Calculations on a tantalum atom occupying a gold lattice site (TaAu) in purple gold (AuAl2) in Fm-3m (rich limits from the elemental reference phases or the onset of spontaneous vacancy formation, neglecting secondary compound phases) with PBEsol on r²SCAN geometries (remark: not checked against measurements) yield a heat of solution of bulk tantalum at the Au-rich limit of 4.27 eV and a heat of solution of bulk tantalum at the Al-rich limit of 2.91 eV.